Simulation summary

Crystal, Space group, Case, Functional, Remark, Substitutional energy [eV]
zinc-blende InP, -, "substitutional Ge on the In site, 1 out of 27", SevenNet-l3i5 (machine-learned potential), -, 0.51
trigonal SnSi₅Ge₆, P31m, "substitutional P on the Ge site (site 3 of 3), 1 out of 18", vdW-DF-cx, doubtful: it includes the strain energy of another functional's geometry, 0.26
tetragonal Ti₃CrN₄ (titanium chromium nitride), P4/mmm, "substitutional C on the N site (next to 1 Cr and 5 Ti), 1 out of 16", MACE-MPA-0 (machine-learned potential), -, 1.37
monoclinic ordered Zr₀.₅Hf₀.₅Si, P2₁/m, "substitutional Ge on the Si site (next to 3 Hf, 2 Si and 4 Zr), 1 out of 16", PBEsol, -, 0.32
monoclinic Te, C2, "Sb at a substitutional site (site 2 of 2), 1-in-24 doping, with +1.5% equibiaxial strain parallel to (112̄0)", PBE+D3(BJ), -, 0.12
monoclinic Ga2S3, Cc, "Cl substituting for S (site 3 of 3), 1 in 18", PBE+D3(BJ), doubtful: it includes the strain energy of another functional's geometry, 0.69
cubic LiPt₇ intermetallic, Fm3̄m, "substitutional Cu on the Pt site (next to 2 Li and 10 Pt), 1 out of 28", PET-OMat-S (machine-learned potential), -, -0.03
TaSnS3Se, Pm, "Sb substituting for Sn, 1 in 4", vdW-DF-C09, doubtful: it includes the strain energy of another functional's geometry, 0.36
tetragonal Hf₃C₂N, I4/mmm, "substitutional Zr on the Hf site (next to 2 C and 4 N), 1 out of 15", PBE, doubtful: it includes the strain energy of another functional's geometry, 0.08
Al3As2Sb, Cm, "Be substituting for Al (next to 3 As and 1 Sb), 1 in 15", PBE, -, 1.02
orthorhombic InNa₃O₂ (indium sodium oxide), Pmmm, "substitutional Zn on the In site, 1 out of 4", PET-MAD-S 1.6 (machine-learned potential), -, -0.75
tetragonal Ba₂CaWO₆ (barium calcium tungsten oxide), I4/m, "substitutional La on the Ba site, 1 out of 6", r2SCAN, doubtful: it includes the strain energy of another functional's geometry, 0.05
trigonal Hf₂ZrS₅Se, P3m1, "substitutional I on the Se site, 1 out of 4", LDA, doubtful: it includes the strain energy of another functional's geometry, -0.03
sinoite (Si₂N₂O), -, "substitutional Ga on the Si site, 1 out of 12", PBEsol, -, 4.21
hexagonal TaP (tantalum phosphide), P6̄m2, "substitutional Hf on the Ta site, 1-in-18 doping, with -1.2% equibiaxial strain parallel to (0001)", WC, doubtful: it includes the strain energy of another functional's geometry, -0.17
Hf3ZrO8, I-42m, "Si substituting for Hf (site 2 of 2), 1 in 12", PET-OMat-S+D3(BJ) (machine-learned potential), -, 2.98